DFT results

compound & system & theory & remark & result \\
\hline
clean a-HfO$_{2}$ surface & reaction Hf(OtBu)4 → Hf(OtBu)3* + OtBu* (Hf(OtBu)4 = tetrakis(tert-butoxo)hafnium), 1.19 nm² cell, gas at 10 Pa & transition-state theory on ωB97M-V//r2SCAN+rVV10 & r2SCAN+rVV10 missed its lab check on sticking probabilities; crowded by its periodic images; one patch of a glass that a learned potential made; the product can fall back, so it assumes a further step that takes 1 s & log10 of the net rate per site in s⁻¹, ignoring competing reactions (150 °C) 0.4; log10 of the net rate per site in s⁻¹, ignoring competing reactions (250 °C) 0.5; log10 of the net rate per site in s⁻¹, ignoring competing reactions (350 °C) 0.6; log10 of the net rate per site in s⁻¹, ignoring competing reactions (450 °C) 0.6 \\
bare TiN(100) surface & reaction [C4H7O2]* + MoO2Cl2 → Cl* + [C4H7O2]MoO2Cl* at a full inhibitor layer of butanoic acid (bound by nPrCOOH → C4H7O2* + ½ H2; 5.6 per nm²), less one molecule per cell,, 1.78 nm² cell, gas at 10 Pa & transition-state theory on r2SCAN+rVV10 & not checked against measurements; from a constrained structure, not a true saddle; in the adsorbed product the ligand only bridges to the surface; no saddle was found; the adsorbed precursor is ionized, so this holds only at about one per cell; the product can fall back, so it assumes a further step that takes 1 s; with estimated vibrations & log10 of the net rate per site in s⁻¹, ignoring competing reactions (250 °C) 4.2; log10 of the net rate per site in s⁻¹, ignoring competing reactions (400 °C) 0.8; log10 of the net rate per site in s⁻¹, ignoring competing reactions (550 °C) -2.1 \\
bare W(110) slab & reaction Hf(NMe2)4 → Hf(NMe2)3* + NMe2* (Hf(NMe2)4 = tetrakis(dimethylamido)hafnium) at a full inhibitor layer of chlorotrimethylsilane (bound by SiMe3Cl → SiC3H9* + Cl*; 2.0 per nm²), 1.48 nm² cell, gas at 10 Pa & transition-state theory on r2SCAN+rVV10 & not checked against measurements; a product has no bond to the surface, and might desorb; from a constrained structure, not a true saddle; the inhibitors move aside, over an unknown barrier; the product can fall back, so it assumes a further step that takes 1 s; the top may be a constrained point on the way into the layer; with estimated vibrations & log10 of the net rate per site in s⁻¹, ignoring competing reactions (150 °C) -6.6 \\
methylated amorphous SiO2 (a model of SiOCH), with 2.8 Si-CH3 and 1.4 OH per nm², carrying the product of O-H* + Ru(EtCp)(NC4H4) → O-Ru(EtCp)* + pyrrole & reaction Ru(EtCp)* + H2 → RuH(EtCp)* + H* (with that H on an atom that held the fragment), 1.45 nm² cell, gas at 10 Pa & transition-state theory on HSE06-D3(BJ)//r2SCAN+rVV10 & not checked against measurements; one patch of a glass that a learned potential made; the product can fall back, so it assumes a further step that takes 1 s; the reference surface relaxed to a lower form; the slab may have a lower form & log10 of the net rate per site in s⁻¹, ignoring competing reactions (150 °C) -15.2; log10 of the net rate per site in s⁻¹, ignoring competing reactions (250 °C) -14.3; log10 of the net rate per site in s⁻¹, ignoring competing reactions (350 °C) -13.6; log10 of the net rate per site in s⁻¹, ignoring competing reactions (450 °C) -13.2 \\
bare Cu(111) slab & reaction 2 PC6H6O3* → PC6H6O2* + PC6H5O3* + HO* at a full inhibitor layer of phenylphosphonic acid (bound by PhPO3H2 → PC6H6O3* + ½ H2; 4.7 per nm²), 1.48 nm² cell & transition-state theory on r2SCAN+rVV10 & this method missed its lab check on layers' densities and losses; faster ways of decomposing weren't searched; other bonds change too; the product can fall back, so it assumes a further step that takes 1 s; the products may lie far above their lowest places; with estimated vibrations & log10 of the net rate per site in s⁻¹, ignoring competing reactions (150 °C) -25.0; log10 of the net rate per site in s⁻¹, ignoring competing reactions (250 °C) -20.2; log10 of the net rate per site in s⁻¹, ignoring competing reactions (350 °C) -16.9; log10 of the net rate per site in s⁻¹, ignoring competing reactions (450 °C) -14.6 \\
bare Ru(0001) slab & reaction Ru(EtCp)2 → C14H17Ru* + H* (by C-H scission; Ru(EtCp)2 = bis(ethylcyclopentadienyl)ruthenium) at a full inhibitor layer of FC6H4NH2 (bound by FC6H4NH2 → C6H5NF* + ½ H2; 2.5 per nm²), 1.57 nm² cell, gas at 10 Pa & transition-state theory on rev-vdW-DF2//r2SCAN+rVV10 & not checked against measurements; assumes that the H is carried off; with estimated vibrations & log10 of the net rate per site in s⁻¹, ignoring competing reactions (150 °C) -6.2; log10 of the net rate per site in s⁻¹, ignoring competing reactions (250 °C) -5.4; log10 of the net rate per site in s⁻¹, ignoring competing reactions (350 °C) -4.7 \\
amorphous Si$_{3}$N$_{4}$ with F and NH surface densities of 4.3 and 4.3 nm⁻², respectively & reaction N-H* + Hf(MeCp)2Me(OMe) → N-Hf(MeCp)2Me* + MeOH (Hf(MeCp)2Me(OMe) = methoxo(methyl)bis(methylcyclopentadienyl)hafnium), 1.16 nm² cell, gas at 10 Pa & transition-state theory on rev-vdW-DF2//r2SCAN+rVV10 & this method missed its lab check on sticking probabilities; its edge-sharing tetrahedra may be unusually reactive; one patch of a glass that a learned potential made; the slab has a lower form; with estimated vibrations & log10 of the net rate per site in s⁻¹, ignoring competing reactions (150 °C) -7.4; log10 of the net rate per site in s⁻¹, ignoring competing reactions (250 °C) -6.7; log10 of the net rate per site in s⁻¹, ignoring competing reactions (350 °C) -6.2; log10 of the net rate per site in s⁻¹, ignoring competing reactions (450 °C) -5.9 \\